Calculated properties

According to DFT-PBEsol, α-Ta2C (space group P-3m1) (+3% uniaxial strain along [0001]) has a N(E) within ~0.2 eV of EF of 0.223 states/eV per atom, a Drude plasma frequency for light polarized along c of 3.619 eV, a product of resistivity and electron mean free path, averaged over directions of 24.32 10⁻¹⁶ Ω m², a ρλ perpendicular to the c-axis of 25.64 10⁻¹⁶ Ω m², a ρλ figure of merit for c-axis transport of 22.05 10⁻¹⁶ Ω m² and an energy relative to the unstrained structure of 16.41 meV/atom.